Al2 As2 In1 Sb1 [No. 156]
functional: r2SCAN
remark: without LO-TO splitting
highest zone-center phonon: 368 cm-1

Ca1 Ga2 Zn1 [No. 63]
functional: PBEsol
remark: without LO-TO splitting
highest zone-center phonon: 219 cm-1

Mg2 Se1 Te3 Zn2 [No. 160], [11-20] axis strained uniaxially by +1%
functional: PET-MAD-S 1.6 (machine-learned potential)
remark: without LO-TO splitting
highest zone-center phonon: 297 cm-1

Co1 La3 Sn1 [No. 221], +1.6% isotropic strain within the (111) plane
functional: SevenNet-l3i5 (machine-learned potential)
remark: without LO-TO splitting
highest zone-center phonon: 149 cm-1

La4 Lu2 O9 [No. 164]
functional: PBEsol
remark: without LO-TO splitting
highest zone-center phonon: 553 cm-1

B1 Br1 Cl1 I1 [No. 11], pressurized to 3 GPa
functional: rVV10
remark: without LO-TO splitting
highest zone-center phonon: 845 cm-1

Cu2CdSiSe4 [Pmn21], +2% uniaxial strain along [010]
functional: PBEsol
remark: without LO-TO splitting
highest zone-center phonon: 402 cm-1

Zn3Ga2Se6 [R3], -1% uniaxial strain along [0001]
functional: PBEsol
remark: without LO-TO splitting
highest zone-center phonon: 250 cm-1

Ag1 Al1 Ir1 Mg1 [No. 216], lattice fixed to that of MgIrRhAl
functional: HSE06
remark: without LO-TO splitting
highest zone-center phonon: 363 cm-1

K2MoOBr5 [I4mm]
functional: PBEsol
remark: without LO-TO splitting
highest zone-center phonon: 957 cm-1

TaPdTe3S [P3m1]
functional: rVV10
remark: without LO-TO splitting
highest zone-center phonon: 266 cm-1

Co2 Ge1 P1 Sr1 [No. 107]
functional: PBEsol
remark: without LO-TO splitting
highest zone-center phonon: 398 cm-1